β-K2Hg3Ge2S8, [100] axis strained by +3%, remaining dimensions unchanged by PBEsol → energy relative to the unstrained structure 2.032 meV/atom, σ_uniaxial (tensile > 0) 0.938 GPa